{"compound": "4H-silicon carbide", "system": "magnesium-for-silicon substitution neighboring fluorine in an interstitial position, 4H, q = +1, S = 1, Si(k) site, approx. Cs point group", "method": "HSE06", "remark": "such values missed their lab check; not corrected for spin contamination; D's sign means little", "spin-spin contribution to the zero-field splitting D [MHz]": -1661, "magnitude of the transverse zero-field splitting from dipolar spin-spin coupling alone [MHz]": 479}